Calculated properties

Task: estimate the r2SCAN result for Zr substituting for Rh at the Σ5 (310)[001] symmetric tilt grain boundary in CsCl-type RhAl (one solute atom per 0.84 nm²) (remark: not checked against measurements).
Answer: energy of the solute at its most stable segregation site minus that on a substitutional site in bulk RhAl -2.74 eV